dissociative electron ionisation of an isolated WClBr molecule into WCl⁺, atomic bromine and 2 outgoing electrons by B2GP-PLYP-D3(BJ)//ωB97X-D3(BJ) (remark: not checked against measurements; a ground state's spin is unsure) → thermochemical onset at 0 K 11.85 eV
electron-impact production of S⁺ from gaseous AsS with neutral As and 2 free electrons in the final state by CCSD(T)//ωB97X-D3(BJ) (remark: not checked against measurements) → thermochemical onset at 0 K 14.07 eV
electron-attachment-induced fragmentation of gaseous S(OH) into OH⁻ and a neutral sulfur atom by PBE0-D3(BJ)//ωB97X-D3(BJ) (remark: not checked against measurements) → thermochemical onset at 0 K 1.73 eV
electron-impact dissociative attachment of PH2F gas forming PH2 and F⁻ by B2GP-PLYP-D3(BJ)//ωB97X-D3(BJ) (remark: not checked against measurements) → thermochemical onset at 0 K 1.31 eV
the gas-phase dissociative electron attachment e⁻ + CBr3I → CBr2I + Br⁻ by B2GP-PLYP-D3(BJ)//ωB97X-D3(BJ) (remark: not checked against measurements) → thermochemical onset at 0 K -1.00 eV
gas-phase dissociative electron attachment e⁻ + InMe(SiMe3) → In(SiMe3)⁻ + CH3 by r²SCAN-D4//ωB97X-D3(BJ) (remark: not checked against measurements) → thermochemical onset at 0 K 0.66 eV
the gas-phase dissociative ionization e⁻ + Me2SO2 → CH3SO2CH2 + H⁺ + 2 e⁻, parent molecule: dimethyl sulfone by r²SCAN-D4//ωB97X-D3(BJ) (remark: not checked against measurements) → thermochemical onset at 0 K 17.82 eV
dissociative ionization of gaseous GaH3(AsH3) by electron impact to give GaH3 + AsH3⁺ + 2 e⁻ by B2GP-PLYP-D3(BJ)//ωB97X-D3(BJ) (remark: not checked against measurements) → thermochemical onset at 0 K 10.07 eV
dipolar dissociation (DD) channel e⁻ + H2O → [OH]⁻ + H⁺ + e⁻ (gas phase) by CCSD(T)//ωB97X-D3(BJ) (remark: not checked against measurements) → thermochemical onset at 0 K 16.86 eV
gas-phase dissociative electron attachment e⁻ + EtCpH → C6H7⁻ (SMILES [CH2]C1=CC=CC1) + CH3, parent molecule: 1-ethylcyclopentadiene by B2GP-PLYP-D3(BJ)//ωB97X-D3(BJ) (remark: not checked against measurements) → thermochemical onset at 0 K 2.33 eV
the gas-phase dissociative ionization e⁻ + SiFClBrI → SiFClBr + I⁺ + 2 e⁻ by CCSD(T)//ωB97X-D3(BJ) (remark: not checked against measurements) → thermochemical onset at 0 K 13.38 eV
dissociative ionization of gaseous Mo(CO)3(PF3) by electron impact to give Mo(CO)3 + PF3⁺ + 2 e⁻ by B2GP-PLYP-D3(BJ)//ωB97X-D3(BJ) (remark: not checked against measurements) → thermochemical onset at 0 K 12.81 eV
the gas-phase dissociative ionization e⁻ + Hf(SH)3 → Hf(SH)2⁺ + SH + 2 e⁻ by ωB97M-V//ωB97X-D3(BJ) (remark: not checked against measurements) → thermochemical onset at 0 K 11.02 eV
electron-impact dissociative attachment of AsO2Cl gas forming AsOCl and O⁻ by B2GP-PLYP-D3(BJ)//ωB97X-D3(BJ) (remark: not checked against measurements) → thermochemical onset at 0 K 1.38 eV
the gas-phase dissociative electron attachment e⁻ + Ti(SiCl3)Cl3 → TiCl3⁻ + SiCl3 by PBE0-D3(BJ)//ωB97X-D3(BJ) (remark: not checked against measurements) → thermochemical onset at 0 K -0.35 eV
gas-phase dissociative ionization e⁻ + Ta(NtBu)(NH2)2 → Ta(NH2)2 + NtBu⁺ (rearranged) + 2 e⁻ by PBE0-D3(BJ)//ωB97X-D3(BJ) (remark: not checked against measurements) → thermochemical onset at 0 K 11.91 eV
the gas-phase dissociative ionization e⁻ + Ge(SiH3)4 → Ge(SiH3)3⁺ + SiH3 + 2 e⁻ by ωB97M-V//ωB97X-D3(BJ) (remark: not checked against measurements) → thermochemical onset at 0 K 10.01 eV
H⁻ + SiH2(OAc)⁺ ion-pair channel of gas-phase SiH3(OAc) under electron impact by PBE0-D3(BJ)//ωB97X-D3(BJ) (remark: not checked against measurements) → thermochemical onset at 0 K 9.24 eV
the gas-phase dissociative electron attachment e⁻ + GeH2(NMe2)2 → GeH(NMe2)2⁻ + H by PBE0-D3(BJ)//ωB97X-D3(BJ) (remark: not checked against measurements) → thermochemical onset at 0 K 1.71 eV
gas-phase ion-pair formation e⁻ + GeHMeCl → GeHCl⁻ + CH3⁺ + e⁻ by ωB97M-V//ωB97X-D3(BJ) (remark: not checked against measurements) → thermochemical onset at 0 K 10.21 eV
electron-induced loss of a singly charged hydrogen cation from gas-phase ScH3 leaving neutral ScH2 and 2 free electrons by CCSD(T)//ωB97X-D3(BJ) (remark: not checked against measurements) → thermochemical onset at 0 K 16.71 eV
the gas-phase dissociative electron attachment e⁻ + CuCl(N2) → Cu(N2)⁻ + Cl by B2GP-PLYP-D3(BJ)//ωB97X-D3(BJ) (remark: not checked against measurements) → thermochemical onset at 0 K 3.73 eV
dissociative ionization of gaseous CF3CH2OH by electron impact to give CF3CH2 + OH⁺ + 2 e⁻, parent molecule: 2,2,2-trifluoroethanol by B2GP-PLYP-D3(BJ)//ωB97X-D3(BJ) (remark: this method's mean absolute error is over its lab check's limit) → thermochemical onset at 0 K 16.86 eV
gas-phase DEA reaction e⁻ + LaBr → La + Br⁻ by CCSD(T)//ωB97X-D3(BJ) (remark: not checked against measurements; includes a large, rough spin-orbit shift; a ground state's spin is unsure; spin-contaminated; an atom's spin-orbit lowering may be too small) → thermochemical onset at 0 K 1.08 eV
gas-phase ion-pair formation e⁻ + Ru(EtCp)Et(CO)2 → Ru(EtCp)(CO)2⁻ + C2H5⁺ + e⁻ by B2GP-PLYP-D3(BJ)//ωB97X-D3(BJ) (remark: not checked against measurements) → thermochemical onset at 0 K 8.32 eV
gas-phase dissociative electron attachment e⁻ + InCl(NMe2)2 → In(NMe2)2⁻ + Cl by ωB97M-V//ωB97X-D3(BJ) (remark: not checked against measurements) → thermochemical onset at 0 K 2.03 eV
dissociative ionization of gaseous PH2(NH2) by electron impact to give PH2 + NH2⁺ + 2 e⁻ by PBE0-D3(BJ)//ωB97X-D3(BJ) (remark: not checked against measurements) → thermochemical onset at 0 K 14.22 eV
the gas-phase dissociative electron attachment e⁻ + SnMe3(NH2) → SnMe2(NH2)⁻ + CH3 by CCSD(T)//ωB97X-D3(BJ) (remark: not checked against measurements) → thermochemical onset at 0 K 1.20 eV
the gas-phase dissociative electron attachment e⁻ + TiMeCl → TiCl + CH3⁻ by B2GP-PLYP-D3(BJ)//ωB97X-D3(BJ) (remark: not checked against measurements) → thermochemical onset at 0 K 2.75 eV
the gas-phase dissociative ionization e⁻ + SnCl2(NEtMe) → SnCl2⁺ + NEtMe + 2 e⁻ by PBE0-D3(BJ)//ωB97X-D3(BJ) (remark: not checked against measurements) → thermochemical onset at 0 K 10.89 eV
gas-phase ion-pair formation e⁻ + Ge(OEt) → Ge⁻ + OEt⁺ (rearranged) + e⁻ by B2GP-PLYP-D3(BJ)//ωB97X-D3(BJ) (remark: not checked against measurements) → thermochemical onset at 0 K 8.88 eV
gas-phase dissociative ionization e⁻ + BCl(NMe2) → BCl + NMe2⁺ + 2 e⁻ by ωB97M-V//ωB97X-D3(BJ) (remark: not checked against measurements; a ground state's spin is unsure; the ion is taken intact, though it has a lower isomer) → thermochemical onset at 0 K 12.38 eV